{"formula": "antipolar o-HfO2 (Pbca) with 6.25% Y cation substitution compensated by 1.56% vacancies on the O sublattice", "case": "in-plane lattice fixed to the polar phase's (111) plane at +3% biaxial strain, most stable orientation of this phase, one Hf30Y2O63 special quasirandom structure", "xc": "DFT-r2SCAN", "remark": "not checked against measurements", "shortest edge of the pseudocubic cell [Å]": 5.126, "middle edge of the pseudocubic cell [Å]": 5.141, "longest edge of the pseudocubic cell [Å]": 5.297}
{"formula": "t-Hf0.75Zr0.25O2:Ca (P42/nmc) with 6.25% Ca on the cation sublattice and 3.12% charge-compensating V_O on the O sublattice", "case": "fully relaxed, single Hf23Zr7Ca2O62 SQS", "xc": "r2SCAN+rVV10", "remark": "not checked against measurements; the tetragonal cell is distorted, and is tetragonal only on average", "shortest edge of the pseudocubic cell [Å]": 5.095, "middle edge of the pseudocubic cell [Å]": 5.096, "longest edge of the pseudocubic cell [Å]": 5.138}
{"formula": "tetragonal polymorph of ZrO2 (P42/nmc) with 6.25% of its cation sites taken by Ge and 6.25% by Sn", "case": "fully relaxed, single Zr28Ge2Sn2O64 SQS", "xc": "r2SCAN+rVV10", "remark": "not checked against measurements", "shortest edge of the pseudocubic cell [Å]": 5.063, "middle edge of the pseudocubic cell [Å]": 5.071, "longest edge of the pseudocubic cell [Å]": 5.237}
{"formula": "(Ba, Ta):Hf0.5Zr0.5O2, antipolar orthorhombic Pbca, Ba/(all cations) = 6.25%, Ta/(all cations) = 12.5%", "case": "fully relaxed, single Hf13Zr13Ta4Ba2O64 SQS", "xc": "DFT-r2SCAN", "remark": "not checked against measurements", "shortest edge of the pseudocubic cell [Å]": 5.059, "middle edge of the pseudocubic cell [Å]": 5.115, "longest edge of the pseudocubic cell [Å]": 5.283}
{"formula": "HfO2:Sc (Pca2₁, 6.25% cation-site substitution, 1.56% of O sites vacant for charge balance)", "case": "in-plane lattice fixed to the polar phase's (111) plane at 0% biaxial strain, most stable orientation of this phase, one Hf30Sc2O63 special quasirandom structure", "xc": "r2SCAN+rVV10", "remark": "not checked against measurements", "shortest edge of the pseudocubic cell [Å]": 5.025, "middle edge of the pseudocubic cell [Å]": 5.054, "longest edge of the pseudocubic cell [Å]": 5.222}
{"formula": "Ca/Ta co-doped orthorhombic Pbcn HfO2 with 6.25% Ca and 12.5% Ta on the cation sites", "case": "fully relaxed, single Hf26Ta4Ca2O64 SQS", "xc": "DFT-r2SCAN", "remark": "not checked against measurements", "shortest edge of the pseudocubic cell [Å]": 4.907, "middle edge of the pseudocubic cell [Å]": 5.226, "longest edge of the pseudocubic cell [Å]": 5.729}
{"formula": "HfO2:La (Pca2₁, 12.5% cation-site substitution, 3.12% of O sites vacant for charge balance)", "case": "in-plane lattice fixed to the polar phase's (001) plane at +2% biaxial strain, most stable orientation of this phase, one Hf28La4O62 special quasirandom structure", "xc": "DFT-r2SCAN", "remark": "not checked against measurements", "shortest edge of the pseudocubic cell [Å]": 5.057, "middle edge of the pseudocubic cell [Å]": 5.209, "longest edge of the pseudocubic cell [Å]": 5.395}
{"formula": "vacancy-containing ZrO2, antipolar o-phase (Pbca), 3.12% of O lattice sites unoccupied without compensation", "case": "coherent with the polar phase's (111) plane at 0% biaxial strain, in its own energetically preferred orientation, Zr32O62 simulation cell", "xc": "r2SCAN+rVV10", "remark": "not checked against measurements", "shortest edge of the pseudocubic cell [Å]": 5.044, "middle edge of the pseudocubic cell [Å]": 5.065, "longest edge of the pseudocubic cell [Å]": 5.265}
{"formula": "Li-doped monoclinic HfO2 (P21/c) with Li on 6.25% of cation sites and charge-compensating vacancies on 4.69% of O sites", "case": "fully relaxed, single Hf30Li2O61 SQS", "xc": "DFT-PBEsol", "remark": "not checked against measurements", "shortest edge of the pseudocubic cell [Å]": 5.108, "middle edge of the pseudocubic cell [Å]": 5.144, "longest edge of the pseudocubic cell [Å]": 5.280}
{"formula": "(Mg, Mo):ZrO2, antipolar orthorhombic Pbca, Mg/(all cations) = 3.12%, Mo/(all cations) = 3.12%", "case": "fully relaxed, single Zr30MgMoO64 SQS", "xc": "DFT-r2SCAN", "remark": "not checked against measurements", "shortest edge of the pseudocubic cell [Å]": 5.036, "middle edge of the pseudocubic cell [Å]": 5.092, "longest edge of the pseudocubic cell [Å]": 5.257}
{"formula": "antipolar orthorhombic (Pbca) HfO2 with Sr on 6.25% of the cation sites and Ta on 12.5% of the cation sites", "case": "stress-free, one quasi-random Hf26Ta4Sr2O64 cell", "xc": "DFT (LDA)", "remark": "not checked against measurements", "shortest edge of the pseudocubic cell [Å]": 4.967, "middle edge of the pseudocubic cell [Å]": 5.018, "longest edge of the pseudocubic cell [Å]": 5.192}
{"formula": "Al/Ta co-doped orthorhombic Pbcn Hf0.5Zr0.5O2 with 6.25% Al and 6.25% Ta on the cation sites", "case": "in-plane lattice fixed to the polar phase's (001) plane at -2% biaxial strain, most stable orientation of this phase, one Hf14Zr14Al2Ta2O64 special quasirandom structure", "xc": "DFT-r2SCAN", "remark": "not checked against measurements", "shortest edge of the pseudocubic cell [Å]": 4.910, "middle edge of the pseudocubic cell [Å]": 5.168, "longest edge of the pseudocubic cell [Å]": 5.685}
{"formula": "monoclinic (P21/c) ZrO2 with Ho on 18.8% of the cation sites and compensating vacancies on 4.69% of the O sites", "case": "stress-free, one quasi-random Zr26Ho6O61 cell", "xc": "r2SCAN+rVV10", "remark": "not checked against measurements", "shortest edge of the pseudocubic cell [Å]": 5.202, "middle edge of the pseudocubic cell [Å]": 5.236, "longest edge of the pseudocubic cell [Å]": 5.340}
{"formula": "Hf0.5Zr0.5O2:Sr (Pca2₁, 3.12% cation-site substitution, 1.56% of O sites vacant for charge balance)", "case": "in-plane lattice fixed to the polar phase's (111) plane at +1% biaxial strain, most stable orientation of this phase, one Zr16Hf15SrO63 special quasirandom structure", "xc": "DFT-PBEsol", "remark": "not checked against measurements", "shortest edge of the pseudocubic cell [Å]": 5.063, "middle edge of the pseudocubic cell [Å]": 5.095, "longest edge of the pseudocubic cell [Å]": 5.273}
{"formula": "antipolar orthorhombic (Pbca) HfO2 with Gd on 12.5% of the cation sites and F on 6.25% of the anion sites", "case": "stress-free, one quasi-random Hf28Gd4O60F4 cell", "xc": "DFT (LDA)", "remark": "not checked against measurements", "shortest edge of the pseudocubic cell [Å]": 5.012, "middle edge of the pseudocubic cell [Å]": 5.067, "longest edge of the pseudocubic cell [Å]": 5.210}
{"formula": "antipolar o-ZrO2 (Pbca) with 6.25% Ga cation substitution compensated by 1.56% vacancies on the O sublattice", "case": "in-plane lattice fixed to the polar phase's (111) plane at 0% biaxial strain, most stable orientation of this phase, one Zr30Ga2O63 special quasirandom structure", "xc": "r2SCAN+rVV10", "remark": "not checked against measurements", "shortest edge of the pseudocubic cell [Å]": 5.020, "middle edge of the pseudocubic cell [Å]": 5.085, "longest edge of the pseudocubic cell [Å]": 5.244}
{"formula": "antipolar o-Hf0.5Zr0.5O2 (Pbca) with 18.8% Eu cation substitution compensated by 4.69% vacancies on the O sublattice", "case": "fully relaxed, single Hf13Zr13Eu6O61 SQS", "xc": "r2SCAN+rVV10", "remark": "not checked against measurements; the antipolar phase is strongly distorted; a more distorted form of the stress-free antipolar phase is lower", "shortest edge of the pseudocubic cell [Å]": 5.117, "middle edge of the pseudocubic cell [Å]": 5.157, "longest edge of the pseudocubic cell [Å]": 5.242}
{"formula": "Pr-doped monoclinic Hf0.5Zr0.5O2 (P21/c) with Pr on 6.25% of cation sites and charge-compensating vacancies on 1.56% of O sites", "case": "fully relaxed, single Hf15Zr15Pr2O63 SQS", "xc": "DFT-r2SCAN", "remark": "not checked against measurements", "shortest edge of the pseudocubic cell [Å]": 5.170, "middle edge of the pseudocubic cell [Å]": 5.232, "longest edge of the pseudocubic cell [Å]": 5.343}
{"formula": "Mg/Ta co-doped orthorhombic Pbcn HfO2 with 6.25% Mg and 12.5% Ta on the cation sites", "case": "fully relaxed, single Hf26Ta4Mg2O64 SQS", "xc": "DFT (LDA)", "remark": "not checked against measurements", "shortest edge of the pseudocubic cell [Å]": 4.872, "middle edge of the pseudocubic cell [Å]": 5.108, "longest edge of the pseudocubic cell [Å]": 5.583}
{"formula": "monoclinic (P21/c) Hf0.5Zr0.5O2 with Ge on 3.12% of the cation sites and Ce on 3.12% of the cation sites", "case": "stress-free, one quasi-random Hf15Zr15GeCeO64 cell", "xc": "DFT-r2SCAN", "remark": "not checked against measurements", "shortest edge of the pseudocubic cell [Å]": 5.141, "middle edge of the pseudocubic cell [Å]": 5.180, "longest edge of the pseudocubic cell [Å]": 5.350}
{"formula": "t-ZrO2:Pr (P42/nmc) with 18.8% Pr on the cation sublattice and 4.69% charge-compensating V_O on the O sublattice", "case": "fully relaxed, single Zr26Pr6O61 SQS", "xc": "r2SCAN+rVV10", "remark": "not checked against measurements; the tetragonal cell is distorted, and is tetragonal only on average; nearer to cubic than to tetragonal", "shortest edge of the pseudocubic cell [Å]": 5.186, "middle edge of the pseudocubic cell [Å]": 5.194, "longest edge of the pseudocubic cell [Å]": 5.209}
{"formula": "HfO2:Er (Pca2₁, 6.25% cation-site substitution, 1.56% of O sites vacant for charge balance)", "case": "in-plane lattice fixed to the polar phase's (001) plane at 0% biaxial strain, most stable orientation of this phase, one Hf30Er2O63 special quasirandom structure", "xc": "DFT-PBEsol", "remark": "not checked against measurements", "shortest edge of the pseudocubic cell [Å]": 5.032, "middle edge of the pseudocubic cell [Å]": 5.070, "longest edge of the pseudocubic cell [Å]": 5.240}
{"formula": "HfO2:Gd (Pca2₁, 12.5% cation-site substitution, 3.12% of O sites vacant for charge balance)", "case": "in-plane lattice fixed to the polar phase's (001) plane at -2% biaxial strain, most stable orientation of this phase, one Hf28Gd4O62 special quasirandom structure", "xc": "DFT (LDA)", "remark": "not checked against measurements", "shortest edge of the pseudocubic cell [Å]": 4.923, "middle edge of the pseudocubic cell [Å]": 5.094, "longest edge of the pseudocubic cell [Å]": 5.239}
{"formula": "tetragonal polymorph of HfO2 (P42/nmc) with 12.5% of its cation sites taken by Al and 6.25% by Mo", "case": "fully relaxed, single Hf26Al4Mo2O64 SQS", "xc": "r2SCAN+rVV10", "remark": "not checked against measurements; the tetragonal cell is distorted, and is tetragonal only on average", "shortest edge of the pseudocubic cell [Å]": 5.002, "middle edge of the pseudocubic cell [Å]": 5.026, "longest edge of the pseudocubic cell [Å]": 5.196}
{"formula": "antipolar orthorhombic (Pbca) ZrO2 with N on 1.56% of the anion sites and F on 1.56% of the anion sites", "case": "stress-free, Zr32O62NF cell", "xc": "DFT (LDA)", "remark": "not checked against measurements", "shortest edge of the pseudocubic cell [Å]": 4.992, "middle edge of the pseudocubic cell [Å]": 5.040, "longest edge of the pseudocubic cell [Å]": 5.210}
{"formula": "Hf0.5Zr0.5O2:Ba (Pca2₁, 6.25% cation-site substitution, 3.12% of O sites vacant for charge balance)", "case": "in-plane lattice fixed to the polar phase's (001) plane at 0% biaxial strain, most stable orientation of this phase, one Hf15Zr15Ba2O62 special quasirandom structure", "xc": "r2SCAN+rVV10", "remark": "not checked against measurements", "shortest edge of the pseudocubic cell [Å]": 5.035, "middle edge of the pseudocubic cell [Å]": 5.121, "longest edge of the pseudocubic cell [Å]": 5.297}
{"formula": "t-HfO2:Nd (P42/nmc) with 6.25% Nd on the cation sublattice and 1.56% charge-compensating V_O on the O sublattice", "case": "in-plane lattice fixed to the polar phase's (111) plane at -2% biaxial strain, most stable orientation of this phase, one Hf30Nd2O63 special quasirandom structure", "xc": "DFT (LDA)", "remark": "not checked against measurements; the tetragonal cell is distorted, and is tetragonal only on average", "shortest edge of the pseudocubic cell [Å]": 5.024, "middle edge of the pseudocubic cell [Å]": 5.049, "longest edge of the pseudocubic cell [Å]": 5.094}
{"formula": "antipolar o-Hf0.5Zr0.5O2 (Pbca) with 12.5% Gd cation substitution compensated by 3.12% vacancies on the O sublattice", "case": "in-plane lattice fixed to the polar phase's (111) plane at -2% biaxial strain, most stable orientation of this phase, one Hf14Zr14Gd4O62 special quasirandom structure", "xc": "DFT (LDA)", "remark": "not checked against measurements", "shortest edge of the pseudocubic cell [Å]": 5.029, "middle edge of the pseudocubic cell [Å]": 5.061, "longest edge of the pseudocubic cell [Å]": 5.136}
{"formula": "polar orthorhombic (Pca21) HfO2 with La on 6.25% of the cation sites and compensating vacancies on 1.56% of the O sites", "case": "clamped to the polar phase's (001) plane at +2% biaxial strain, in its own lowest orientation, one quasi-random Hf30La2O63 cell", "xc": "DFT-r2SCAN", "remark": "not checked against measurements", "shortest edge of the pseudocubic cell [Å]": 5.009, "middle edge of the pseudocubic cell [Å]": 5.158, "longest edge of the pseudocubic cell [Å]": 5.387}
{"formula": "antipolar orthorhombic (Pbca) Hf0.5Zr0.5O2 with Ba on 3.12% of the cation sites and compensating vacancies on 1.56% of the O sites", "case": "clamped to the polar phase's (111) plane at +3% biaxial strain, in its own lowest orientation, one quasi-random Zr16Hf15BaO63 cell", "xc": "DFT (LDA)", "remark": "not checked against measurements", "shortest edge of the pseudocubic cell [Å]": 5.060, "middle edge of the pseudocubic cell [Å]": 5.103, "longest edge of the pseudocubic cell [Å]": 5.277}
{"formula": "Al/W co-doped orthorhombic Pbcn HfO2 with 6.25% Al and 3.12% W on the cation sites", "case": "fully relaxed, single Hf29Al2WO64 SQS", "xc": "DFT-r2SCAN", "remark": "not checked against measurements", "shortest edge of the pseudocubic cell [Å]": 4.871, "middle edge of the pseudocubic cell [Å]": 5.183, "longest edge of the pseudocubic cell [Å]": 5.701}
{"formula": "antipolar o-HfO2 (Pbca) with 12.5% Y cation substitution compensated by 3.12% vacancies on the O sublattice", "case": "in-plane lattice fixed to the polar phase's (001) plane at +2% biaxial strain, most stable orientation of this phase, one Hf28Y4O62 special quasirandom structure", "xc": "DFT-PBEsol", "remark": "not checked against measurements", "shortest edge of the pseudocubic cell [Å]": 4.978, "middle edge of the pseudocubic cell [Å]": 5.156, "longest edge of the pseudocubic cell [Å]": 5.344}